PBEsol on rescaled r2SCAN geometries gives C trapped at a vacancy of Ta in Ta5N6 [P63/mcm] (the lowest of the inequivalent Ta sites, C next to 1 N, host N/Ta displaced off the lattice sites, including the vacancy's formation, C taken from diamond, removed Ta referred to the pure element) (remark: not checked against measurements; the real crystal is probably full of vacancies, unlike this ideal one; a site further from the vacancy may bind it more) a solution energy without ZPE correction of 5.14 eV.
r2SCAN+rVV10 gives the reaction N2H4(g) → NH2* + NH2* (dissociative adsorption; NH2 goes to the In adatom and NH2 to the N rest atom) at an adatom and the nearest rest atom (bare In and bare N) on In-adatom-stabilized clean InN(000$\bar{1}$)-(2×2) surface (1.30 nm² surface cell) (remark: this method missed its lab check on barriers) a surface reaction barrier from the adsorbed reactant, E$_{act}$ of 1.24 eV, an E$_{TS}$ − E(separated reactants) of -0.28 eV and a reverse reaction barrier of 2.13 eV.
LDA predicts that cation-codoped polar orthorhombic Hf$_{0.5}$Zr$_{0.5}$O$_2$ containing Si (3.12% of cation sites) and Ce (3.12% of cation sites) (zero stress, single Hf$_{15}$Zr$_{15}$SiCeO$_{64}$ SQS cell, homogeneous polarization switching with polar and spacer layers interchanged) (remark: not checked against measurements) has an energy of the switched state relative to the initial state, with the dopant sites unchanged of 5.7 meV per formula unit and a ferroelectric polarization P$_s$ along c, half of the total reversal 2P_s of 51.8 μC/cm2.
binary-encounter-Bethe (BEB) theory on G0W0 levels//ωB97X-D3(BJ) gives gaseous Ta(O)H (name: hydridooxotantalum) (remark: not checked against measurements; a ground state's spin is unsure) a total electron impact ionisation cross-section at 50 eV of 7.66 Å², a total electron impact ionisation cross-section at 70 eV of 7.88 Å², a total electron impact ionisation cross-section at 100 eV of 7.57 Å², a total electron impact ionisation cross-section at 200 eV of 5.99 Å², a total electron impact ionisation cross-section at 500 eV of 3.54 Å² and a total electron impact ionisation cross-section at 1000 eV of 2.15 Å².